Computed values

crystal & case & theory & remark & result \\
\hline
H_i point defect near the interface of a-ZrO$_2$ on a-Al$_2$O$_3$ & z = 3.3 Å into a-ZrO$_2$ (z = 0 at interface 1), nearest bonded atoms 1 O at q = +1 and 2 Zr at q = -1 & HISS & one site in one model; one charge is only metastable; the glass itself may hold the carrier; the same calculation in HSE06 missed its lab check & transition level above valence band of amorphous ZrO2 (+1/0) 6.48 eV \\
H_i point defect near the interface of a-ZrO$_2$ on a-SiO$_2$ & z = 0.8 Å into a-SiO$_2$ (z = 0 at interface 1), nearest bonded atoms 1 O at q = +1 and 1 Zr at q = -1 & DFT-r2SCAN & one site in one model; includes a wider rearrangement of the stack; not converged with the cell's size; its depth differs with its charge; the same calculation in HSE06 missed its lab check & transition level above valence band of amorphous ZrO2 (+1/-1) 2.83 eV \\